Computed values

HSE run on rhombohedral RbK4AgSb2 (space group R-3m) finished: calculated smallest direct gap = 1.528 eV
HSE run on TlGaSSe (space group C2/m), -1.5% uniaxial strain along [100] finished: calculated smallest direct gap = 1.508 eV
HSE run on orthorhombic GaAl3PAs3 (space group Amm2), biaxially strained by -1.5% in the (001) plane finished: calculated smallest direct gap = 2.074 eV
WC run on tetragonal Cs2Na2Mg4As3P (space group I4mm), at a pressure of 8 GPa finished: calculated smallest direct gap = 1.117 eV
HSE run on Ba3Zr2PbO9 (space group P-3m1), -2.25% biaxial strain in the (0001) plane finished: calculated smallest direct gap = 4.993 eV
HSE run on tetragonal CdSnP2 (space group I-42d), with the lattice vectors of CdGeP2 finished: calculated smallest direct gap = 1.660 eV [observed: unstrained CdSnP2 (chalcopyrite, I-42d): band gap = 1.17 eV (direct, lowest interband transition A)]
HSE run on tetragonal KAuSe2 (space group P4/mbm) finished: calculated smallest direct gap = 2.026 eV
evGW0@r2SCAN run on trigonal IrSF (space group P3m1), at a pressure of 4 GPa finished: calculated smallest direct gap = 3.132 eV
GW (G0W0 from PBE) run on monoclinic Na2Ga2O2SSe (space group Pm), biaxially strained by +2% in the (001) plane finished: calculated smallest direct gap = 4.038 eV
DFT-LDA run on In2GaAlO6 (space group P-6m2), +2.4% biaxial strain in the (0001) plane, other dimensions held finished: calculated smallest direct gap = 1.732 eV
HSE run on Ga7PSb6 (space group I-4m2), on the lattice of Al7PSb6 finished: calculated smallest direct gap = 0.648 eV
DFT-LDA run on orthorhombic LuScTe2BrCl (space group Pmm2), biaxially strained by +3% in the (001) plane finished: calculated smallest direct gap = 0.965 eV
r2SCAN+D3(BJ)-ATM run on monoclinic GaNbO4 (space group C2/m), biaxially strained by -0.75% in the (001) plane finished: calculated smallest direct gap = 4.361 eV
HSE run on InBPSb (space group R3m), -1.5% uniaxial strain along [0001] finished: calculated smallest direct gap = 1.214 eV
HISS run on Mo3S4SeTe (space group Cm), at 4 GPa finished: calculated smallest direct gap = 1.934 eV
HSE run on monoclinic Ga2AlInAs3Sb (space group Cm), biaxially strained by +1% in the (100) plane finished: calculated smallest direct gap = 0.831 eV